DFT results

Within PET-OMat-S (machine-learned potential), ordered In0.5Ga0.5P0.25Sb0.75 [P3m1, #156] (on the lattice of In2Ga2AsSb3) is found to have a shear modulus (Hill average) of 19.49 GPa, a Young's modulus (Hill average) of 49.74 GPa, an elastic constant C11 of 60.87 GPa, an elastic constant C12 of 27.02 GPa, an elastic constant C13 of 19.56 GPa and an elastic constant C33 of 80.31 GPa.